First-principles data

Crystal & Case & Functional & ¹⁴N Fermi contact hyperfine constant [MHz] & Dipolar hyperfine coupling T of ¹⁴N (A∥ = A_iso + 2T) [MHz] & ¹⁴N nuclear quadrupole coupling constant [MHz] & Quadrupolar asymmetry parameter η_Q & Spin density integrated over the atom's Voronoi cell [electrons] & Integrated s spin density inside the atomic PAW sphere [electrons] \\
\hline
aluminium nitride & Y–vacancy complex (YAl–VAl), charge -2, spin 1/2, about Cs symmetry, nucleus: N with 3 Al at 1.81 to 2.06 Å and 1 Y at 2.17 Å, 2.91 Å from the atom with the most spin & HSE06 & 6.46 & 2.47 & -1.08 & 0.07 & 0.046 & 0.003 \\